Simulation summary

| crystal | space group | case | functional | theoretical min. direct gap [eV] |
|---|---|---|---|---|
| tetragonal O4 Pb2 Ti1 | I4/mmm | under 9 GPa | TM | 1.478 |
| orthorhombic O2 Se1 | P212121 | +1.2% shear deformation between [100] and [001] | MGGAC | 4.273 |
| triclinic C10H14MgN4O8 | P-1 | - | r²SCAN+D3(BJ) | 3.535 |
| AuBr3 | P21/c | - | RS-DDH | 1.556 |